DFT results

## SnSeTe in No. 156, freestanding sheet, layer count 4
LDA results
remark: doubtful
work function: 5.27 eV

## In4P3As in Amm2, Sb substituting for As, 1 in 4
r²SCAN+D4 results
computed widest gap near the Fermi level: 0.430 eV
computed gap between filled and empty levels: 0.430 eV

## intermetallic TlBi2 in No. 191, (11-20) surface, 14.4-Å-thick slab
r2SCAN results
work function: 3.89 eV

## ordered Hf0.5Zr0.5C in No. 123, (110) surface, 7.0-Å-thick slab
PBE results
work function: 3.83 eV